DFT results

## AlPtTa [F-43m, no. 216]
DD-r2SCANH results
computed bandgap: 1.01 eV

## ordered Cd0.25Zn0.75Te [Pm, no. 6]
PBEsol+U results
computed bandgap: 1.00 eV